DFT results

## rhombohedral MnAl2Sb2(PO4)6 (R-3, #148)
r2SCAN+U and HSE06 results
static dielectric constant: 7.3

## trigonal InGaF6 (P-31c, #163)
HSE results
optical dielectric constant: 2.21
index of refraction (n): 1.49
linear birefringence: 0.017
below-gap reflectance: 0.038
electronic polarisability: 6.90 Å³ per formula unit

## rhombohedral In4SnS8 (R3m, #160)
r²SCAN results
optical dielectric constant: 6.51
ionic permittivity: 6.16
index of refraction (n): 2.55
linear birefringence: 0.045
below-gap reflectance: 0.191
electronic polarisability: 47.8 Å³ per formula unit

## tetragonal Ba2OSe (P4/nmm, #129)
r2SCAN and r2SCAN+rVV10 results
static dielectric constant: 18.4

## monoclinic Cd2Si2AsP3 (C2, #5)
r²SCAN results
remark: signs depend on the cell's orientation
piezoelectric coefficient d34: 1.5 pC/N
piezoelectric coefficient d36: 2.4 pC/N

## monoclinic Ni3Te2 (P21/m, #11)
r²SCAN results
rms vibrational amplitude of Ni in the a direction at 298 K: 0.097 Å
RMS atomic displacement (Ni, b axis, 298 K): 0.099 Å
rms vibrational amplitude of nickel in the c direction at 298 K: 0.099 Å
rms vibrational amplitude of Te in the a direction at 298 K: 0.085 Å
RMS atomic displacement (Te, b axis, 298 K): 0.084 Å
rms vibrational amplitude of tellurium in the c direction at 298 K: 0.085 Å

## Zn3SeS2 (Cc)
r²SCAN results
index of refraction (polarization at polar angle 85° from z, azimuth 0° from x): 2.397
n_b: 2.398
index of refraction (polarization at polar angle 5° from z, azimuth 180° from x): 2.399

## monoclinic CuAlTeSe (Cc, #9), electrons
HSE06+SOC results
thermopower S with 1e+18 carriers/cm³ at 600 K: -353 μV/K
thermopower S with 1e+19 carriers/cm³ at 600 K: -176 μV/K
thermopower S with 1e+20 carriers/cm³ at 600 K: -116 μV/K